DFT results

ordered Cs0.5K0.5ZnP (No. 164); HSEsol; theoretical lowest direct bandgap 1.394 eV
Ba4MgS5 (No. 166); GGA-PBEsol; Θ_D (elastic) 247.8 K